First-principles data

## CoTa [P4/nmm, No. 129]
BLYP results
remark: doubtful
average volume per atom: 15 Å³/atom

## CaIrSn2 [Cmcm], +1.5% shear strain between [010] and [001]
DFT-PBEsol results
computed band gap: 0.0 eV

## CeLaCd3Pb3 [P-4m2], +1.2% biaxial strain in the (100) plane
SevenNet-0 (machine-learned potential) results
elastic strain energy: 1.242 meV atom⁻¹
direction-averaged in-plane stress σ_ip (positive for tension): 0.581 GPa

## 27R-SiC [R3m]
DFT-r2SCAN results
computed band gap: 2.4 eV
experiment: SiC (6H, P63mc): band gap = 3.02 eV (indirect)

## Si₃Bi₄ [P-43m, No. 215]
WC results
average volume per atom: 30 Å³/atom

## Nb3Mo3GaGe [R3]
DFT-PBEsol results
bulk modulus: 218 GPa

## Sc2Ag [I4/mmm]
AM05 results
near-Fermi-level density of states (DOS, window half-width ≈ 0.2 eV): 1.881 states/eV per atom
average band velocity magnitude at E_F: 1.966 10⁵ m/s

## Fe₂MnSi [Fm-3m, No. 225]
PBEsol+DMFT results
largest paramagnetic-state d-shell local moment at long times: 2.668 μ_B
max. instantaneous d moment: 3.011 μ_B

## K₂TeI₆ [R-3, No. 148]
HSE06+D3 results
conduction-band effective mass: 0.52 m0

## Cu4Si [I4/m]
OFR2 results
near-Fermi-level density of states (DOS, window half-width ≈ 0.2 eV): 0.258 states/eV per atom

## Cu₄LiNi₇ [Pmm2, No. 25]
DFT-r2SCAN results
remark: doubtful: it includes the strain energy of another functional's geometry
E_form: 0.0 eV per atom

## Cr₂ScGe₂ [I4/mmm, No. 139]
HSEsol results
near-Fermi-level density of states (DOS, window half-width ≈ 0.2 eV): 0.258 states/eV per atom
maximum site-projected spin moment: 3.471 μ_B